DFT results

Task: estimate the HISS + one-dimensional multiphonon theory with HSE06 coupling result for an iron dopant on a gallium site in indium gallium zinc oxide [P2/m, no. 10] (ordered cation arrangement, net magnetization 4 μB (q = +1), 5 μB (q = 0)) (remark: other routes probably dominate; such values missed their lab check badly, and real capture can be far faster).
Answer: direct multiphonon hole capture cross-section at room temperature, charge state 0 4.6e-17 cm²

Task: estimate the HISS result for interstitial H near the interface of Al2O3 on As-terminated In0.5Ga0.5As(001) (5.0 Å into the amorphous Al2O3 from interface 1, the upper As-terminated (001) face of In0.5Ga0.5As against Al2O3, bonded to 1 O at charge +1, bonded to 2 Al at charge -1, Fermi level at the VBM of In0.5Ga0.5As, against H2 molecules) (remark: one site in one model; not checked against measurements).
Answer: formation energy (q = +1) 0.50 eV

Task: estimate the optB88-vdW//rev-vdW-DF2 result for SiF4(ads) on Ir(211) (remark: the same calculation in rev-vdW-DF2 missed its lab check on binding energies).
Answer: harmonic Gibbs free energy of adsorption at 10 Pa and 200 °C 0.74 eV, harmonic Gibbs free energy of adsorption at 10 Pa and 300 °C 0.95 eV and harmonic Gibbs free energy of adsorption at 10 Pa and 400 °C 1.15 eV

Task: estimate the DFT (r2SCAN) result for Pt5SiSb [P4/mmm, no. 123] (r2SCAN-relaxed structure).
Answer: ⟨vF⟩ 4.78 ×10⁵ m/s

Task: estimate the harmonic transition-state theory on optB88-vdW//rev-vdW-DF2 result for the reaction SiO* → O* + Si* on Rh(211) (remark: the same calculation in rev-vdW-DF2 missed its lab check on barriers).
Answer: log10 kf(200 °C) in s⁻¹ -0.7, log10 kf(300 °C) in s⁻¹ 1.7, log10 kf(400 °C) in s⁻¹ 3.4, log₁₀(k_−1/s⁻¹), reverse step, per site with θ = 1 for each reacting adsorbate, T = 300 °C 4.2 and log10 of the reactive sticking coefficient at 300 °C 0.0

Task: estimate the DFT (r2SCAN) result for the CTB on (111) in boron monoarsenide [F-43m, no. 216] (rotation twin, hole density of 10×10²⁰ /cm³ in the valence band) (remark: not checked against measurements).
Answer: fault energy per unit area 14.8 mJ/m²

Q: What does transition-state theory with Eckart tunneling on ωB97M-V//ωB97X-D3(BJ) give for the gas-phase reaction HfI4 + Si(NH2)4 → Hf(NH2)I3 + SiI(NH2)3 (second reactant: a molecular model of an amino group; surface modeled: silicon nitride) (remark: not checked against measurements; the pair has a much lower bound form, so the molecule may stay on the site instead; another of the model's groups binds in the highest saddle, which may lie too low; overstated, as the saddle lies below the reactants; the pair may be trapped as a complex)?
A: The log10(k∞/k_coll) at 100 °C is -1.1, the log10(k∞/k_coll) at 200 °C is -0.7, the log10(k∞/k_coll) at 300 °C is -1.6 and the log10(k∞/k_coll) at 400 °C is -2.3.

Task: estimate the r²SCAN on HSE06 geometries result for a silicon dopant on a hafnium site in hafnium(IV) oxide [Pca21, no. 29] (charge -1, spin 1/2, about C1 symmetry, nucleus: O with 3 Hf at 2.07 to 2.19 Å, 2.55 Å from the atom with the most spin) (remark: the electron may be partly the host's own; in a test radical the isotropic part was over 25% off the all-electron value).
Answer: a_iso(¹⁷O) -27.8 MHz and b(¹⁷O) in A∥ = a + 2b -3.52 MHz

Q: What does r²SCAN on r²SCAN+rVV10 geometries give for a C atom (in C2H6Al; bonded to 3 H and Al) of the adsorbed product of the step AlMe3 → AlMe2* + Me* on bare Ru(0001) (coverage 0.99 per nm²) (remark: the product may have lower forms)?
A: The ground-state q_Bader(C) is -0.65 e, the Bader charge of C with the core hole (hole charge included) is -1.34 e and the ΔN_Bader of the adsorbate (core-hole state minus ground state, overestimates charge transfer) is 0.64.

Q: What does rev-vdW-DF2//r²SCAN+rVV10 give for the reaction Mg(DME)* + 2 F* → Mg vacancy + MgF2(DME)(g) (DME = 1,2-dimethoxyethane) at a top Mg atom (originally bonded to 5 F) on MgF2(110) (1.58 nm² supercell) (remark: not checked against measurements)?
A: The desorption energy of the etching product is 5.65 eV.

Task: estimate the B3LYP-D4/C-PCM with no outer waters result for [In(NH3)2(OH)(H2O)3]²⁺ dissolved in water (singlet state, distorted octahedral geometry).
Answer: O–H bond length of the H with the most positive partial charge 0.973 angstrom, zero-point vibrational energy 425.8 kJ mol⁻¹ and In coordination number 6

Task: estimate the PBEsol (partly with r²SCAN force constants) + T-matrix and Boltzmann transport result for a carbon dopant on an aluminum site in alpha-aluminum(III) oxide (1E20 defects/cm3 of charge +1, C relaxes away from the ideal site, phonon scattering by carriers not included) (remark: the same calculation in r2SCAN missed its lab check on dopants that give free carriers).
Answer: mode-averaged phonon scattering rate at 2 THz due solely to defect-induced mass disorder 0.024 ns⁻¹, mode-averaged phonon scattering rate at 3 THz due solely to defect-induced mass disorder 0.12 ns⁻¹, mode-averaged phonon scattering rate at 4 THz due solely to defect-induced mass disorder 0.40 ns⁻¹, mode-averaged phonon scattering rate at 6 THz due solely to defect-induced mass disorder 2.5 ns⁻¹, mode-averaged phonon scattering rate at 8 THz due solely to defect-induced mass disorder 12 ns⁻¹ and mode-averaged phonon scattering rate at 12 THz due solely to defect-induced mass disorder 20 ns⁻¹

Task: estimate the vdW-DF2 result for GaCl3 adsorbed on bare RuAl(110) (coverage 1.00 per nm², reacted: split into GaCl (on Ru) and 2 × Cl (on Al and Ru), 2 Ga-Cl bonds opened).
Answer: shortest bond from adsorbate Ga to surface Ru 2.46 angstrom

Q: What does scalar-relativistic r²SCAN give for an isolated Se⁰–Xe⁰ atom pair (lowest-energy state found, with respect to the isolated atoms) (remark: not checked against measurements)?
A: The V(r = 2.2 Å) is 1.699 eV, the V(r = 2.4 Å) is 0.873 eV, the V(r = 2.6 Å) is 0.724 eV, the V(r = 2.8 Å) is 0.432 eV, the V(r = 3 Å) is 0.177 eV and the V(r = 3.25 Å) is 0.037 eV.

Q: What does hybrid DFT (HSE06) give for V_O–N complex near the a-Al2O3/a-InGaZnO4 interface (0.4 angstroms inside the Al2O3 (amorphous) from interface 2) (remark: one site in one model)?
A: The net magnetic moment (spin only) in charge state +2 is 1 μ_B, the N–O bond length, the shortest bond of the N atom, in charge state +2 is 1.325 angstrom, the IAO partial charge on N (charge state +2) is -0.36 e and the highest Hirshfeld atomic spin density, on N, q = +2 is 0.54 μ_B.

Task: estimate the r²SCAN-D4//PBE0-D3(BJ) result for the gas-phase reaction Al(OEt)3 → AlH(OEt)2 + MeCHO (remark: not checked against measurements; the saddle lies below the separated products).
Answer: single-step barrier height in enthalpy at 298 K 149.6 kJ mol⁻¹

Task: estimate the one-shot HSE06 on r²SCAN+rVV10 orbitals and geometries result for an isolated slab of 3 cation layers cleaved from bulk rutile TiO2 (P42/mnm) along the (001) plane (bare surfaces, constrained to its original symmetry) (remark: not checked against measurements; these methods wrongly put other TiO2 phases below rutile; keeps its phase only while its symmetry is held).
Answer: excess energy over the rutile-type (P42/mnm) bulk crystal 1880.8 meV per cation

Task: estimate the DFT (r2SCAN) result for N_O in amorphous In-Ga-Zn-O (In:Ga:Zn = 1:3:2) (defect with q = 0, N coordination: 2 × Ga (1.89, 1.89 Å) + 1 × In (2.20 Å)) (remark: a learned potential made the glass).
Answer: Bader charge of that N -1.24 e

Task: estimate the hybrid DFT (HSE06) result for N_O in amorphous In-Ga-Zn-O (In:Ga:Zn = 1:1:4) (at an O position whose bonds measured 1.90 and 1.91 Å to Zn and 2.07 Å to In before the defect was introduced) (remark: a learned potential made the glass; not checked against measurements, and a related check on crystals missed; one site in one model; may include the glass's own relaxation; includes a lasting rearrangement of the glass).
Answer: E(−1/+1) - E_VBM 1.43 eV

Task: estimate the DFT (r2SCAN) result for interstitial H next to interstitial O in β-Si3N4 [P63/m] (charge +1, C1 symmetry).
Answer: H...N separation between the hydrogen of the defect and the closest acceptor it points towards 2.044 angstrom, length of the defect's O-H bond 0.980 angstrom and net integrated spin magnetization 0 μ_B

Task: estimate the DFT (LDA) result for a rutile TiO2/GeO2 (101) superlattice (alternating 2 and 1 cation planes, zero stress, space group P21/c, ideal rutile axes) (remark: the same calculation in r2SCAN+rVV10 missed its lab check; undoped rutile TiO2 comes out much too soft).
Answer: ω_soft (E ∥ a) 255 cm⁻¹, b-axis soft-mode frequency 148 cm⁻¹, soft TO mode frequency for E ∥ c 207 cm⁻¹, soft-mode share of the a-axis lattice permittivity 0.53, soft-mode fraction of the ionic dielectric constant along b 0.11 and fraction of the c-axis ionic permittivity due to the soft mode 0.19

Q: What does ωB97M-V//ωB97X-D3(BJ) give for the dissociation of gaseous Rh(CO)3(NO) into Rh(CO)2(NO) and CO (remark: not checked against measurements)?
A: The D_0 is 0.80 eV.

Q: What does r²SCAN+rVV10 give for H2 on the bare (10-10) surface of wurtzite ZnO (adsorbed without dissociation, 0.75/nm²)?
A: The shortest bond from adsorbate H to surface Zn is 2.16 angstrom and the largest Δr(H–H) upon adsorption is 0.019 angstrom.

Task: estimate the r²SCAN+rVV10 result for zinc-blende-type AlN alloyed with In at a cation fraction of 8.33% (unstressed, disorder represented by a single Al44In4N48 quasirandom cell) (remark: the same calculation in HSE06 missed its lab check).
Answer: calculated band gap (counting any defect levels) 3.66 eV